Simulation summary

Calculations on mercury selenide (space group C2/m) with rVV10 yield a mean distance from the Hg site to its first shell of neighbours of 2.765 Å.